Calculated properties

wurtzite aluminium nitride in P6_3mc, vanadium substitutional on Al, +1 charge state, S = 1/2, symmetry close to Cs by DD-PBE0 on HSE06 geometries (remark: sensitive to the k-mesh) → net unpaired spin on all aluminum atoms combined 0.03 electrons, net unpaired spin on all nitrogen atoms combined 0.00 electrons, net unpaired spin on all vanadium atoms combined 0.96 electrons
corundum (aluminum(III) oxide), H interstitial defect paired with a Hf substitutional on Al (H_i–Hf_Al), charge state +1, total spin 1/2, approximate point group C1 by DFT-HSE06 (remark: this charge is never the stable one) → net unpaired spin on all aluminum atoms combined 0.01 electrons, net unpaired spin on all hydrogen atoms combined 0.58 electrons, net unpaired spin on all hafnium atoms combined 0.08 electrons, net unpaired spin on all oxygen atoms combined 0.34 electrons